Mg2TiO4 (space group C2/m) / HSE06+BSE / binding energy of the lowest direct exciton 1.052 eV / energy of the lowest bright exciton 3.654 eV / refractive index at 589 nm with excitons 2.127 [lab value: Mg2TiO4 (cubic, Fd-3m): refractive index = 1.959 (at 589 nm)]
BaO2 (space group Cmcm), -3.6% uniaxial strain along [010], other dimensions held / HSE06+BSE / binding energy of the lowest direct exciton 1.671 eV / refractive index at 589 nm with excitons 1.911 [lab value: unstrained BaO2 (I4/mmm): refractive index = 1.85 (at 589 nm, greatest principal value)]
LiSrTlCl6 (space group P312) / HSE06+BSE / binding energy of the lowest direct exciton 1.224 eV / energy of the lowest bright exciton 1.955 eV
Li2GeO3 (space group Cmc21), on the lattice of Li2SiO3 / HSE06+BSE / binding energy of the lowest direct exciton 1.029 eV / energy of the lowest bright exciton 4.841 eV / refractive index at 589 nm with excitons 1.790 [lab value: unstrained Li2GeO3 (orthorhombic, Cmc21): refractive index = 1.73 (at 589 nm)]
CaLa2SiO6 (space group R-3) / HSE06+BSE (remark: doubtful) / binding energy of the lowest direct exciton 0.700 eV / energy of the lowest bright exciton 5.420 eV / refractive index at 589 nm with excitons 2.118
Na2ZrO3 (space group C2/c) / HSE06+BSE / binding energy of the lowest direct exciton 0.996 eV / energy of the lowest bright exciton 4.354 eV / refractive index at 589 nm with excitons 1.815 [lab value: refractive index = 1.72 (at 589 nm, least principal value)]
palmierite-type Sr3V2O8 / HSE06+BSE / binding energy of the lowest direct exciton 1.973 eV / energy of the lowest bright exciton 3.678 eV / refractive index at 589 nm with excitons 1.974
YClBr2 (space group C2/m), +2.25% biaxial strain in the (001) plane / HSE06+BSE / binding energy of the lowest direct exciton 1.315 eV / energy of the lowest bright exciton 4.172 eV / refractive index at 589 nm with excitons 1.943